DFT results

Compound & Space group & System & Functional & Result \\
\hline
BeZn$_{3}$Te$_{4}$ & Cm & ordered Cm structure with 46% unlike-atom pairs & MACE-MPA-0 (machine-learned potential) & volume 28.0 A^3/atom \\
Sb$_{2}$AsPF & C2/m & under biaxial strain of -2% in the (001) plane & PBE+D3(BJ) & calculated energy gap 0.00 eV \\